PBEsol gives Mo$_2$GaC MAX phase (+0.75% (0001) biaxial strain) a relative change in the (0001) interplanar spacing of -0.856 %.